First-principles data

crystal  space group  system  experiment  functional  remark  work function [eV]
FeSi-type OsSi  P213  (001) surface, 4.8 Å film  -  LAK  -  4.95
HfPtSi  Pnma, no. 62  (010) face, 7.8 Å film  -  LDA  -  4.54
bcc molybdenum  -  (111) face, 4.5 Å film  work function 4.36 eV (bcc, single crystal, (111) face)  PBE  doubtful  3.87
Pt$_2$Ga$_3$  P$\bar{3}$m1, no. 164  (0001) face, 15.8 Å film  -  PBE  -  4.41